Task: estimate the HSE06 on r2SCAN geometries result for Sn on Si's site at the C core of the basal 90° Shockley partial in carborundum (SiC) (P6_3mc) (4H polytype, Burgers vector 1/3⟨1-100⟩, line along ⟨11-20⟩, glide plane (0001), core structure: glide set, with the single-period reconstruction, one defect per 12.3 Å of line) (remark: not checked against measurements).
Answer: stable q (core site, EF − EV = Eg/2) 0.00 e, thermodynamically stable defect charge state in bulk, midgap Fermi level 0.00 e and Fermi level above the bulk VBM at which the defect at the core changes between charge states 0 and -2 2.31 eV

Task: estimate the HSE06 on r2SCAN geometries result for interstitial Co at the perfect 60° dislocation in Si (Fd-3m) (Burgers vector 1/2⟨110⟩, line along ⟨110⟩, glide plane (111), core structure: glide set, with a 5/7 ring and its core atoms paired along the line, one defect per 15.4 Å of line) (remark: not checked against measurements).
Answer: stable q (core site, EF − EV = Eg/2) 1 e, thermodynamically stable defect charge state in bulk, midgap Fermi level 1 e and bulk defect level (+1/0) above Ev 1.13 eV

Task: estimate the HSE06 on r2SCAN geometries result for interstitial Na at the Lomer edge dislocation in C (Fd-3m) (Burgers vector 1/2⟨110⟩, line along ⟨110⟩, glide plane (001), core structure: 5/7 ring, one defect per 10.1 Å of line) (remark: not checked against measurements; the crystal between the cell's cores is strongly sheared).
Answer: stable q (core site, EF − EV = Eg/2) 0.00 e, thermodynamically stable defect charge state in bulk, midgap Fermi level 1 e, Fermi level above the bulk VBM at which the defect at the core changes between charge states +1 and 0 1.99 eV, Fermi level above the bulk VBM at which the defect at the core changes between charge states 0 and -1 3.04 eV, bulk defect level (+1/0) above Ev 3.85 eV and bulk defect level (0/-1) above Ev 4.44 eV

Q: What does PBEsol on r2SCAN geometries give for an extra Y atom in amorphous SiBCN with 8% H (Fermi level at mid-gap) (remark: not checked against measurements; the glass is a bond-switching model; the cell was lower at charge 0, which isn't counted; the guest binds to a flaw of the glass in some cells)?
A: The energetically favored charge state is 1 e.

Task: estimate the r2SCAN result for an extra Ca atom in amorphous Si2N2O (Fermi level at mid-gap) (remark: not checked against measurements; a learned potential made the glass; no lower charge was tried; the guest binds to a flaw of the glass in some cells).
Answer: energetically favored charge state 0.00 e

Task: estimate the r2SCAN+rVV10 on r2SCAN geometries result for a single Ir interstitial in amorphous SiOₓ, x = 1.5 (εF = Eg/2, referenced to the VBM) (remark: not checked against measurements; the glass is a bond-switching model; no lower charge was tried).
Answer: energetically favored charge state 0.00 e

Task: estimate the HSE06 on r2SCAN geometries result for Mg on Ga's site at the Ga core of the 30° Shockley partial in gallium(III) phosphide (GaP) (F-43m) (Burgers vector 1/6⟨112⟩, line along ⟨110⟩, glide plane (111), core structure: glide set, with its core atoms paired along the line, one defect per 15.4 Å of line) (remark: not checked against measurements).
Answer: stable q (core site, EF − EV = Eg/2) -1 e and thermodynamically stable defect charge state in bulk, midgap Fermi level -1 e

Q: What does HSE06 on r2SCAN geometries give for As on In's site at the In core of the 30° Shockley partial in indium(III) phosphide (InP) (F-43m) (Burgers vector 1/6⟨112⟩, line along ⟨110⟩, glide plane (111), core structure: glide set, with its core atoms paired along the line, one defect per 16.7 Å of line) (remark: not checked against measurements)?
A: The thermodynamically stable defect charge state at the core, EF at 65% of the band gap above the VBM is 2 e, the thermodynamically stable defect charge state in bulk, EF at 65% of the band gap above the VBM is 1 e, the bulk defect level (+2/+1) above Ev is 0.63 eV and the bulk defect level (+1/0) above Ev is 0.91 eV.

Task: estimate the HSE06 on r2SCAN geometries result for Zn on Al's site at the Al core of the 90° Shockley partial in aluminium arsenide (AlAs) (F-43m) (Burgers vector 1/6⟨112⟩, line along ⟨110⟩, glide plane (111), core structure: glide set, with the double-period reconstruction, one defect per 16.1 Å of line) (remark: not checked against measurements).
Answer: stable q (core site, EF − EV = Eg/2) 1 e, thermodynamically stable defect charge state in bulk, midgap Fermi level -1 e and bulk defect level (0/-1) above Ev 0.12 eV

Q: What does HSE06 on r2SCAN geometries give for N on As's site at the Ga core of the 90° Shockley partial in GaAs (F-43m) (Burgers vector 1/6⟨112⟩, line along ⟨110⟩, glide plane (111), core structure: glide set, with the double-period reconstruction, one defect per 16.0 Å of line) (remark: not checked against measurements)?
A: The stable q (core site, EF − EV = Eg/2) is 0.00 e and the thermodynamically stable defect charge state in bulk, midgap Fermi level is 0.00 e.